Simulation summary

Calculations on the reaction B2H6 → B2H5* + H* (in which further bonds part too, opening one of the surface's Si-O bonds) on dried amorphous SiO2, with strained, exposed Si and 1.4 free OH per nm² (1.45 nm² cell, gas at 10 Pa) with transition-state theory on rev-vdW-DF2//r2SCAN+rVV10 (remark: this method missed its lab check on sticking probabilities; one patch of a glass that a learned potential made; other bonds change too; the product can fall back, so it assumes a further step that takes 1 s; the slab has a lower form) yield a common logarithm of the net per-site reaction rate in s⁻¹ at 150 °C, competition from other reactions ignored of -1.8, a common logarithm of the net per-site reaction rate in s⁻¹ at 250 °C, competition from other reactions ignored of -1.2, a common logarithm of the net per-site reaction rate in s⁻¹ at 350 °C, competition from other reactions ignored of -1.3 and a common logarithm of the net per-site reaction rate in s⁻¹ at 450 °C, competition from other reactions ignored of -2.6. With transition-state theory on rev-vdW-DF2//r2SCAN+rVV10, we obtain for the reaction O-[C3H9Si]* + MoCl5 → O-MoCl4* + [C3H9Si]Cl at a full inhibitor layer of (dimethylamino)trimethylsilane (bound by SiMe3(NMe2) + H* → SiC3H9* + C2H7N; 2.7 per nm²), less one molecule per cell, on amorphous Al<sub>2</sub>O<sub>3</sub> with 7.2 OH/nm² (A = 1.11 nm², P = 10 Pa) (remark: not checked against measurements; one patch of a glass that a learned potential made; the slab has a lower form; with estimated vibrations) a common logarithm of the net per-site reaction rate in s⁻¹ at 250 °C, competition from other reactions ignored of -2.8, a common logarithm of the net per-site reaction rate in s⁻¹ at 400 °C, competition from other reactions ignored of -2.2 and a common logarithm of the net per-site reaction rate in s⁻¹ at 550 °C, competition from other reactions ignored of -1.8.